DFT results

MgNb₂Ir₃ (No. 123), (1 1 0) slab, 8.2 Å thick layer; HSE03 (remark: doubtful); DOS within ~0.2 eV of EF: 0.491 states/eV per atom
La₃Cu₄P₄O₂ (No. 139), (1 0 1) slab, 3.9 Å thick layer; DFT (PBEsol); DOS within ~0.2 eV of EF: 0.261 states/eV per atom
Nb₄W₂Mo₃ (No. 164), (112̄0) slab, 4.5 Å thick layer; DFT (PBEsol); DOS within ~0.2 eV of EF: 1.408 states/eV per atom
RhPdZnGa (No. 99), (1 1 0) slab, 6.4 Å thick layer; r2SCAN+rVV10; DOS within ~0.2 eV of EF: 0.343 states/eV per atom
V₄W (No. 166), (101̄1) slab, 10.6 Å thick layer; optB86b-vdW; DOS within ~0.2 eV of EF: 1.319 states/eV per atom
Rh₈Sn (No. 139), (1 1 0) slab, 11.5 Å thick layer; HSE06 hybrid DFT; DOS within ~0.2 eV of EF: 0.986 states/eV per atom
CePd₂Si₂, (100)-cut slab, slab thickness of about 8 Å; r2SCAN meta-GGA; DOS within ~0.2 eV of EF: 0.733 states/eV per atom; spin polarization near EF: 19.05 %; highest spin moment of any atom: 1.026 Bohr magnetons
TiIrCuAl (No. 216), (1 1 0) slab, 10.7 Å thick layer; rMS-RPBEl; DOS within ~0.2 eV of EF: 0.636 states/eV per atom
CuIn₂Sb₂ (No. 14), (0 0 1) slab, 5.6 Å thick layer; r2SCAN meta-GGA (remark: doubtful); DOS within ~0.2 eV of EF: 0.260 states/eV per atom
Cu₂Ni₃Sn₂ (No. 8), (0 1 0) slab, 3.9 Å thick layer; DFT-LDA; DOS within ~0.2 eV of EF: 0.892 states/eV per atom
Ba₂In (No. 62), (1 0 0) slab, 15.7 Å thick layer; vdW-DF-cx; DOS within ~0.2 eV of EF: 1.269 states/eV per atom
ScTiNi2 (P4/mmm); BEEF-vdW; DOS within ~0.2 eV of EF: 1.017 states/eV per atom; average Fermi velocity: 3.141 10⁵ m/s
Hf2Ni4ZnAl (P-3m1); SG4; DOS within ~0.2 eV of EF: 0.650 states/eV per atom
Y₅RuIr₄ (No. 123); OFR2 (remark: doubtful); DOS within ~0.2 eV of EF: 0.514 states/eV per atom
LaPdNiGe2 (P4/nmm); optB88-vdW; DOS within ~0.2 eV of EF: 0.609 states/eV per atom
Mg2Pd3Zn (P4/mmm); HSE06 hybrid DFT; DOS within ~0.2 eV of EF: 0.210 states/eV per atom